Computed values

| compound | symmetry | case | functional | remark | midgap formation energy [eV] |
|---|---|---|---|---|---|
| CaTe2 | Pa-3 | O replacing Te, in the growth that favours it most | r2SCAN+rVV10 with HSE06 band edges | - | 1.56 |
| SrCa2BiN | P4/mmm | V on Ca's site, in the growth that favours it most | r2SCAN+rVV10 with HSE06 band edges | further charges may be stable | 2.07 |
| defect chalcopyrite zinc aluminum telluride | - | Nd replacing Zn, in the growth that favours it most | r2SCAN+rVV10 with HSE06 band edges | - | 1.76 |
| PbTi2O6 | C2/m | O self-interstitial, in equilibrium with the phases into which the crystal would decompose | r2SCAN with HSE06 band edges | - | 0.85 |
| Ca5Ga2As6 | Pbam | Sn on As's site, site 4h at 0.02 0.41 0.5, in the growth that favours it most | r2SCAN with HSE06 band edges | - | 1.01 |
| Ag2BeSnS4 | I-4 | Sb on Sn's site, in the growth that favours it most | r2SCAN with HSE06 band edges | - | 0.84 |
| Bi2Si3O9 | P6_3/m | Bi self-interstitial, in the growth that favours it most | r2SCAN with HSE06 band edges | further charges may be stable | 3.27 |
| barium aluminum borate difluoride | P-62c | O antisite on the F site, in the growth that favours it most | r2SCAN with HSE06 band edges | - | 0.48 |
| tricalcium tungstate | P2_1/c | O monovacancy, site 4e at 0.17 0.18 0.45, in the growth that favours it most | r2SCAN with HSE06 band edges | further charges may be stable | -0.51 |
| BeAs2 | C2/c | C replacing As, site 8f at 0.17 0.06 0.93, in the growth that favours it most | r2SCAN with HSE06 band edges | - | 2.19 |
| Sr2Bi2O2S3 | C2/m | Sn on Bi's site, in the growth that favours it most | r2SCAN with HSE06 band edges | - | 0.91 |
| strontium hexafluorozirconate | Cmme | Tm replacing Sr, in the growth that favours it most | r2SCAN with HSE06 band edges | further charges may be stable | -1.33 |
| diamond cubic Si | Fd-3m | interstitial Fe, in the growth that favours it most | r2SCAN with HSE06 band edges | - | 2.37 |
| YAgMgF6 | P4_2nm | H interstitial, in the growth that favours it most | r2SCAN with HSE06 band edges | - | 2.15 |
| Bi3SbTe6 | R-3m | Bi monovacancy, in the growth that favours it most | r2SCAN+rVV10 with HSE06 band edges | - | 0.71 |
| ordered Mg0.5Zn0.5Se | I-42d | Zn antisite on the Mg site, in the growth that favours it most | r2SCAN+rVV10 with HSE06 band edges | - | 0.00 |
| antifluorite Mg2Sn | Fm-3m | C on Sn's site, in the growth that favours it most | r2SCAN with HSE06 band edges | - | 2.46 |
| Ca2HfZrO6 | P21/c | Al on Zr's site, in the growth that favours it most | r2SCAN with HSE06 band edges | - | 0.27 |
| ordered CdTe0.75S0.25 | Pmn2_1 | S monovacancy, in the growth that favours it most | r2SCAN+rVV10 with HSE06 band edges | - | 1.16 |
| yttrium ultraphosphate | C2/c | H interstitial, in the growth that favours it most | r2SCAN with HSE06 band edges | - | 1.56 |
| CaZn2As2 | P-3m1 | Al replacing Zn, in the growth that favours it most | r2SCAN with HSE06 band edges | - | 0.40 |
| 2H-SnS2 | P-3m1 | Er on Sn's site, in the growth that favours it most | r2SCAN+rVV10 with HSE06 band edges | - | 1.27 |
| Ge(TeO3)2 | P21/c | Te vacancy, in the growth that favours it most | r2SCAN with HSE06 band edges | - | 4.85 |
| ordered Ga1.75Al0.25O3 | P-1 | Si replacing Al, in the growth that favours it most | r2SCAN with HSE06 band edges | - | -0.11 |